First-principles data

* α-Al2O3 in R-3c, N on O's site next to interstitial H, charge +1, spin 1/2, about C1 symmetry, nucleus: O with 4 Al at 1.86 to 1.99 Å, 2.74 Å from the atom with the most spin: DD-PBE0 on HSE06 geometries ¹⁷O isotropic hyperfine coupling constant -7.52 MHz, anisotropic part b of the ¹⁷O hyperfine interaction (A∥ = a_iso + 2b) -7.08 MHz, ¹⁷O quadrupolar coupling constant CQ 2.14 MHz, net spin within the atom's Voronoi cell 0.038 electrons
* α-quartz SiO2 in P3221, Zn on Si's site, charge -1, spin 1/2, about C2 symmetry, nucleus: O with 1 Si at 1.59 Å and 1 Zn at 1.86 Å, with the most spin, mean of 4 alike: PBEsol on HSE06 geometries ¹⁷O isotropic hyperfine coupling constant -7.38 MHz, anisotropic part b of the ¹⁷O hyperfine interaction (A∥ = a_iso + 2b) -27.8 MHz, net spin within the atom's Voronoi cell 0.183 electrons
* m-HfO₂, (N_O + N_O) complex, charge +2, spin 1, on the O site with 3 Hf at a mean 2.08 Å and the O site with 3 Hf at a mean 2.08 Å, about C1 symmetry, nucleus: O with 4 Hf at 2.12 to 2.33 Å, 2.85 Å from the atom with the most spin: HSE06 ¹⁷O isotropic hyperfine coupling constant -1.82 MHz, anisotropic part b of the ¹⁷O hyperfine interaction (A∥ = a_iso + 2b) -1.14 MHz, ¹⁷O quadrupolar coupling constant CQ -0.43 MHz, asymmetry parameter of the electric-field-gradient (EFG) tensor 0.35, net spin within the atom's Voronoi cell 0.016 electrons, integrated p spin density inside the atomic PAW sphere 0.009 electrons